1. Sr$_{6}$Bi$_{3}$Sb [P2$_{1}$/c]: r2SCAN r2SCAN gap without the coupling 0.86 eV
2. FrAg$_{3}$S$_{2}$ [P$\bar{3}$m1]: r2SCAN r2SCAN gap without the coupling 2.32 eV
3. Na$_{2}$P$_{3}$ [Fmmm]: r2SCAN r2SCAN gap without the coupling 0.48 eV
4. MgCdS2 [P-4m2]: r2SCAN r2SCAN gap without the coupling 2.48 eV
5. AgPbScF6 [P-31c]: r2SCAN r2SCAN gap without the coupling 3.71 eV
6. Rb2BiNpO6 [Fm-3m]: r2SCAN r2SCAN gap without the coupling 0.86 eV
7. La2Th5O13 [R3m]: r2SCAN r2SCAN gap without the coupling 2.65 eV
8. Ca$_{3}$Sc$_{2}$Si$_{3}$O$_{12}$ [Ia$\bar{3}$d]: r2SCAN r2SCAN gap without the coupling 4.77 eV
9. Cs$_{2}$KLaF$_{6}$ [P2$_{1}$/c]: r2SCAN r2SCAN gap without the coupling 7.15 eV
10. Cs$_{3}$Cr$_{2}$O$_{8}$H [C2/m]: r2SCAN r2SCAN gap without the coupling 3.22 eV
11. AcAl(PO$_{4}$)$_{2}$ [C2/m]: r2SCAN r2SCAN gap without the coupling 5.78 eV
12. C$_{13}$H$_{12}$CrO$_{5}$ [P$\bar{1}$]: r2SCAN r2SCAN gap without the coupling 3.35 eV
13. LiCuO$_{2}$ [C2/m]: r2SCAN r2SCAN gap without the coupling 0.74 eV
14. C$_{6}$H$_{5}$N$_{3}$ [P2$_{1}$/m]: r2SCAN r2SCAN gap without the coupling 3.10 eV
15. Na$_{2}$YReN$_{4}$ [I2$_{1}$2$_{1}$2$_{1}$]: r2SCAN r2SCAN gap without the coupling 1.90 eV
16. Rb$_{2}$K$_{3}$TlBr$_{6}$ [C2/m]: r2SCAN r2SCAN gap without the coupling 4.32 eV